Simulation summary

formula, space group, system, theory, remark, result
NiPS3, -, "sheet, +4.5% biaxial strain in its plane", LDA, doubtful, N(E) within ~0.2 eV of EF 0.664 states/eV per atom; E_strain 42.70 meV/atom; average in-plane stress (tensile positive) 5.004 N/m
ordered NbSe0.5Te1.5, -, "2D sheet, uniaxial strain εxx = +0.8%, x ∥ shortest lattice vector", LDA, -, N(E) within ~0.2 eV of EF 0.906 states/eV per atom
CoRhNiAl3, P4mm, on the lattice of IrRhNiAl3, PBEsol, -, "N(E) within ~0.2 eV of EF 0.444 states/eV per atom; DOS spin polarization near EF 12.01 %; maximum local spin moment 0.508 Bohr magnetons; direction-averaged Drude plasma frequency 4.589 eV; bare in-plane plasma frequency ωp,ab 4.720 eV; ⟨ρλ⟩ (orientational average) 12.85 10⁻¹⁶ Ω m²"
YIn2GaSb4, "Pmm2, #25", -, r2SCAN, -, N(E) within ~0.2 eV of EF 0.442 states/eV per atom
BiSe, "P21/c, #14", -, PBE+D3(BJ), -, N(E) within ~0.2 eV of EF 0.345 states/eV per atom; Voigt–Reuss–Hill shear modulus 11.56 GPa; E_Hill 30.98 GPa; E − E(P-3m1) 137.3 meV/atom; isotropic Poisson ratio (VRH) 0.340; polycrystalline longitudinal sound velocity 2.430 km s⁻¹
Ti3Co3SnSi2, "P-62m, #189", -, SCAN, -, N(E) within ~0.2 eV of EF 0.724 states/eV per atom
Cs2CuF6, "Fm-3m, #225", -, vdW-DF-cx, -, N(E) within ~0.2 eV of EF 0.600 states/eV per atom; DOS spin polarization near EF 99.62 %; maximum local spin moment 0.437 Bohr magnetons
Mg3Sb2As2P2, "Cmm2, #35", "ε_[010] = -0.5%, uniaxial", vdW-DF-cx, -, N(E) within ~0.2 eV of EF 0.234 states/eV per atom
ordered ReS1.5Se0.5, "P3m1, #156", -, PBEsol, -, N(E) within ~0.2 eV of EF 0.771 states/eV per atom
Cd3SnS2Te2, P4/mmm, at 2 GPa, r²SCAN+SOC, -, N(E) within ~0.2 eV of EF 0.136 states/eV per atom
NbW2Mo, "P2/m, #10", "+2% (001) biaxial strain, out-of-plane dimension fixed", TPSS, -, N(E) within ~0.2 eV of EF 0.428 states/eV per atom; ⟨vF⟩ 7.313 10⁵ m/s
PdCo2Si6, "P-3m1, #164", -, PBE, -, N(E) within ~0.2 eV of EF 0.250 states/eV per atom